{"formula": "L12 TiAl3", "sg": "Pm-3m", "case": "ε_biax = +1% in the (001) plane, all other strains zero", "xc": "hybrid DFT (HSE06)", "lowest Γ-point phonon frequency excluding acoustic modes (imaginary reported as negative) [cm⁻¹]": 257.2}
{"formula": "Ga2AlB2N5", "sg": "Imm2", "xc": "r²SCAN+rVV10", "volume per atom [A^3/atom]": 8.8}
{"formula": "ordered GaSe0.75S1.25", "sg": "P1", "xc": "PET-OMAD-S (machine-learned potential)", "volume per atom [A^3/atom]": 22.5}
{"formula": "CrFeF6", "sg": "R-3", "xc": "DFT (r2SCAN)", "remark": "not the ground state", "ΔE_f [eV/atom]": -2.85}
{"formula": "Ga2BAs3", "sg": "Imm2", "xc": "DFT (LDA)", "remark": "doubtful: it includes the strain energy of another functional's geometry", "ΔE_f [eV/atom]": -0.11}
{"formula": "CsC8", "sg": "P6/mmm", "xc": "hybrid DFT (HSE06)", "calculated bandgap energy [eV]": 0.00, "observed": "CsC8 (phase not stated): band gap = 0 eV (a metal, no gap)"}
{"formula": "BaO4IBr", "sg": "Aea2", "xc": "DFT-PBEsol", "volume per atom [A^3/atom]": 19.5}
{"formula": "Ca2CrMoO8", "sg": "I-4m2", "xc": "vdW-DF2", "hole effective mass (harmonic mean over directions) [mₑ]": 6.830}
{"formula": "GaPTe2", "sg": "R-3m", "xc": "DFT-PBEsol", "DOS near E_F (about ±0.2 eV) [states/eV per atom]": 0.238, "Fermi-surface average of v_F [10⁵ m/s]": 5.633, "modulus of rigidity (Hill average) [GPa]": 34.07, "VRH Young's modulus [GPa]": 83.95, "c11 [GPa]": 98.39, "c12 [GPa]": 18.38}
{"formula": "ZrTi2TaGe2", "sg": "P4mm", "xc": "DFT-PBEsol", "intrinsic resistivity at 300 K [μΩ·cm]": 32.1}
{"formula": "ordered ZnTe0.25S0.75", "sg": "P6_3mc", "xc": "DFT-PBEsol", "conduction-band effective mass [mₑ]": 0.15}
{"formula": "KLaO2", "sg": "R-3m", "xc": "DFT (LDA)", "hole effective mass (harmonic mean over directions) [mₑ]": 1.505}
{"formula": "Cd4SSe3", "sg": "R-3m", "xc": "DFT (r2SCAN)", "volume per atom [A^3/atom]": 22.3}
{"formula": "wurtzite BeS", "case": "(11-20) biaxial strain, ε = -0.75%", "xc": "hybrid DFT (HSE06)", "calculated E_g^dir [eV]": 6.222}
{"formula": "LaScSbTe", "sg": "R3m", "case": "at the lattice parameters of LaYSbTe", "xc": "DFT-PBEsol", "in-plane ρλ product [10⁻¹⁶ Ω m²]": 22.07, "ρλ figure of merit for c-axis transport [10⁻¹⁶ Ω m²]": 18.74}
{"formula": "WOF3", "sg": "Cmcm", "xc": "LAK", "DOS near E_F (about ±0.2 eV) [states/eV per atom]": 0.730}
{"formula": "GdSiO", "sg": "C2/m", "case": "uniaxially strained by +1% along [11-20]", "xc": "DFT (r2SCAN)", "magnetic moment [μB per atom]": 0.00}
{"formula": "B3 BeSe", "case": "(001) biaxial strain, ε = +1%", "xc": "DFT-PBEsol", "energy difference ΔE with respect to the unstrained lattice [meV/atom]": 1.379, "average in-plane stress (σ_xx + σ_yy)/2 (tensile > 0) [GPa]": 1.353}
{"formula": "ordered PbS0.25Se0.5Te0.25", "sg": "R3m", "case": "at 3 GPa", "xc": "DFT (r2SCAN)", "calculated E_g^dir [eV]": 0.620}
{"formula": "NaRhTe2", "sg": "R-3m", "xc": "DFT-PBEsol", "calculated E_g^dir [eV]": 0.575}
{"formula": "cubic perovskite BaFeO3", "case": "(111) biaxial strain, ε = -1.2%", "xc": "DFT (r2SCAN)", "DOS near E_F (about ±0.2 eV) [states/eV per atom]": 0.128, "spin polarization near E_F [%]": 64.02, "largest local magnetic moment (spin contribution) [μ_B]": 3.380, "energy difference ΔE with respect to the unstrained lattice [meV/atom]": 4.150, "average in-plane stress (σ_xx + σ_yy)/2 (tensile > 0) [GPa]": -4.622}
{"formula": "NbPt2", "sg": "Immm", "case": "ε_biax = +1.6% in the (001) plane, all other strains zero", "xc": "DFT-PBEsol", "lowest Γ-point phonon frequency excluding acoustic modes (imaginary reported as negative) [cm⁻¹]": 97.84}
{"formula": "Hg3In3As2PSe3", "sg": "Cm", "case": "(010) biaxial strain, ε = +1.5%", "xc": "DFT (LDA)", "calculated bandgap energy [eV]": 0.00}
{"formula": "LaRu2B2", "sg": "Fddd", "xc": "DFT (r2SCAN)", "electron-phonon coupling parameter": 0.396, "electron MFP at 300 K [nm]": 5.037}